First-principles data

* Ca3Te2Se (space group P-3m1): r2SCAN+rVV10 energy of formation -2.04 eV per atom
* Hf3Te (space group I-4): r2SCAN+rVV10 energy of formation -0.42 eV per atom
* Fe5Ni2 (space group I4/mmm): r2SCAN energy of formation -0.04 eV per atom
* KIn5S7 (space group P2_1/m): r2SCAN energy of formation -0.89 eV per atom
* NaSc3(H2PO3)6(HPO3)2 (space group P-1): r2SCAN energy of formation -1.97 eV per atom
* BiAl7Si16O42(O2)3 (space group P1): r2SCAN+rVV10 energy of formation -2.82 eV per atom
* eta2-CuAl (space group C2/m): PBEsol energy of formation -0.23 eV per atom [experimental value: formation enthalpy -9.8 kcal/mol, or -0.212 eV/atom (298 K)]
* Fe3Ir (space group Fm-3m): r2SCAN energy of formation -0.16 eV per atom
* Dy3SbO3 (space group C2/m): r2SCAN+rVV10 energy of formation -3.20 eV per atom
* Ba3Ti2O7 (space group I4/mmm): r2SCAN+rVV10 energy of formation -3.41 eV per atom
* Ca16Cr15WO48 (space group P-1): r2SCAN+U energy of formation -2.68 eV per atom
* Y3GeN2 (space group C2/m): r2SCAN energy of formation -1.51 eV per atom